DFT results

## ScAlCO in P-3m1
r²SCAN+rVV10 results
net magnetic moment: 0.00 μB per atom

## (ClF2)(AsF6) in C2/c
r²SCAN+rVV10 results
volume: 13.8 Å³ per atom